DFT results

1. W on Zn's site near the interface of amorphous Al2O3 on amorphous InGaZn4O7, 0.0 Å into the amorphous Al2O3 from interface 1: HISS (remark: one site in one model; shallow levels aren't counted) stable charge with the Fermi level at the VBM of amorphous InGaZn4O7 4 e, stable charge with the Fermi level at the CBM of amorphous InGaZn4O7 2 e